DFT results

hydroxyl-covered (0001) face of alpha-Al2O3 with 15.3 bridged OH groups/nm², band of the bend of OH bonded to two Al (3 modes per cell) at the reacting site after the step O-H* + SiCl4 → O-SiCl3* + HCl, 1.4 nm² supercell
functional: r²SCAN+rVV10
remark: such values missed their lab check in r2SCAN+rVV10; the product may have lower forms; less sure, as it couples to atoms that were held
ω_harm (lowest mode of the band): 853 1/cm
ω_harm (highest mode of the band): 874 1/cm
harmonic vibrational wavenumber for light polarised along the surface normal: 867 1/cm
ω_harm (E ∥ surface): 859 1/cm

amorphous In-Ga-Zn oxide (In:Ga:Zn = 2:1:2), O atom (bonded to 1 In and 3 Zn; 3.88 Å from the defect) at interstitial H (charge -1; as a hydroxyl; nearest metals Ga at 2.4 Å, Zn at 2.4 Å, Zn at 2.6 Å, Zn at 2.7 Å and Zn at 2.9 Å)
functional: r²SCAN
remark: such values missed their lab check; a learned potential made the glass; metals trap two of the electrons, and in HSE06 such forms are almost never as stable as charge +1; includes a lasting rearrangement of the glass
C_Q (e²qQ/h) of ¹⁷O: -2.49 MHz
η_Q: 0.15

amorphous phase of In-Ga-Zn-O with 3:1:2 cation stoichiometry, Zn atom (neighbours O at 1.93, 2.00 and 2.04 Å; H at 1.67 Å; nearest metal Zn at 2.66 Å; 1.67 Å from the defect) at an O vacancy holding one H (charge +1; as H on metal; the missing O was bonded to 2 In and 2 Zn; nearest metals Zn at 1.9 Å, In at 2.1 Å, In at 2.9 Å, Zn at 3.1 Å and Ga at 3.1 Å)
functional: r²SCAN
remark: not checked against measurements; a learned potential made the glass; without the cell's charged background, about 0.2 eV higher per unit of positive charge; with the core hole its sign may differ
initial-state chemical shift of the Zn 1s binding energy from its mean in the defect-free film: 0.54 eV
ΔE_B(Zn 1s, initial state) with respect to the same site in the defect-free cell: 0.42 eV

γ-TiH [P4_2/mmc, #131]
functional: rev-vdW-DF2
cell volume per atom: 9.9 Å³/atom